First-principles data

With r2SCAN+rVV10, we obtain for I4/mmm MoSi2(001) on top of F-43m AlSb(110) a shortest nearest-neighbour distance across the interface of 2.46 Å and a dipole potential step across the interface of -0.0890 eV.
With r2SCAN+rVV10, we obtain for P-62m TaN(10-10) on top of F-43m BeTe(110) a shortest nearest-neighbour distance across the interface of 1.65 Å and a dipole potential step across the interface of -1.10 eV.
With r2SCAN+rVV10, we obtain for Pm-3m HfRu(111) on top of Pn-3m SiC2N4(111) a shortest nearest-neighbour distance across the interface of 2.11 Å.
Calculations on Fm-3m Al(100) on top of P63mc PbI2(0001) with r2SCAN+rVV10 yield a shortest nearest-neighbour distance across the interface of 3.65 Å and a dipole potential step across the interface of 0.138 eV.